{"compound": "Al3GaC2O2", "space_group": "Fmm2", "method": "MS2", "remark": "doubtful: it includes the strain energy of another functional's geometry", "ΔH_mix relative to Al₂CO (P4̄m2) and Ga₂CO (P4̄m2) [meV atom⁻¹]": -14.31}